DFT results

Compound, Space group, System, Functional, Remark, Result
tetragonal Cd2 Pb2 S5 Sn1, I4mm, -0.5% (110) biaxial strain, DFT-HSE06, -, average volume per atom 24 Å³ per atom
tetragonal Lu1 Sn2 Zn1, P4/nmm, -, optB88-vdW, doubtful: it includes the strain energy of another functional's geometry, formation enthalpy -0.4 eV/atom
tetragonal Ca1 Ge1 N4 Si1 Zn1, I4̄, -, DFT-r2SCAN, -, average volume per atom 12 Å³ per atom
Zr2Co2Li, Immm, "-3% uniaxial strain along [010], other dimensions held", MS2, "doubtful: the average over energy may be far from the value at the Fermi level itself, and can even change the other way", "near-Fermi-level density of states (DOS, window half-width ≈ 0.2 eV) 0.765 states/eV per atom"